DFT results

* Sr2CaSn3O9 (strontium calcium tin oxide) in P4/mmm, external pressure of 4.5 GPa: r²SCAN volume 13.0 Å³/atom
* Nb-Mo compound NbMo3 in P-1: GGA-PBEsol volume 15.8 Å³/atom
* Li2 O6 Sb1 Ta1 in R3, -0.5% (0001) biaxial strain: LDA volume 10.1 Å³/atom
* ZrTiSi4 (zirconium titanium silicide) in F222: LDA volume 14.8 Å³/atom
* ZrSn2N4 (zirconium tin nitride) in P21/m, external pressure of 5 GPa: GGA-PBEsol volume 15.3 Å³/atom
* Ti3V2N5 (titanium vanadium nitride) in R-3m: GFN1-xTB (tight binding) volume 8.4 Å³/atom
* As1 Br1 Hg2 in R3m: PBE+D3(BJ) volume 32.0 Å³/atom
* GeSn2S3Se3 in P3m1: rev-vdW-DF2 volume 23.6 Å³/atom
* HfZrC2 (hafnium zirconium carbide) in R-3m, -2% (0001) biaxial strain: LDA volume 11.9 Å³/atom
* Ge1 Mg2 O6 Si1 in R3, +2% (0001) biaxial strain: SevenNet-0 (machine-learned potential) volume 9.9 Å³/atom
* ZrI4 in P-43m, -1% biaxial strain in the (001) plane: rev-vdW-DF2 volume 45.8 Å³/atom
* HfZr2TiO8 (hafnium zirconium titanium oxide) in P-4m2, external pressure of 16 GPa: GGA-PBEsol volume 10.0 Å³/atom
* PdCo in R-3m: MEAM (force field) (remark: not the ground state) volume 13.2 Å³/atom
* W3NbSe6Te2 in P3m1: PBE+D3(BJ) volume 21.2 Å³/atom
* D022 NbAl3 in I4/mmm: r2SCAN+rVV10 volume 15.7 Å³/atom
* C1 Ge3 in C2/m: GGA-PBE volume 17.4 Å³/atom